First-principles data

## 3C-SiC, substitutional Gd on the C site, q = +3, Gd relaxed off-site, no electron–phonon scattering, defect density 1e20 cm⁻³
r²SCAN + T-matrix and Boltzmann transport results
remark: this method missed its lab check on dopants that give free carriers; the defect's scattering is probably a little low; may not be converged in the phonon mesh
lattice thermal conductivity at 300 K (free paths limited by boundaries to 20 nm): 25.0 W/(m K)
lattice thermal conductivity at 300 K (free paths limited by boundaries to 100 nm): 46.4 W/(m K)
lattice thermal conductivity at 300 K (free paths limited by boundaries to 1000 nm): 64.3 W/(m K)